DFT results

Compound  Symmetry  Case  Theory  ρ_calc [g/cm3]  Cohesive energy Ec [eV/atom]  observed
antimonic oxide  C2/c, monoclinic  without spin polarization  DFT-r2SCAN  6.66  4.17  Sb2O5 (C2/c): density = 6.7 g/cm³, cohesive energy = 4.2 eV per atom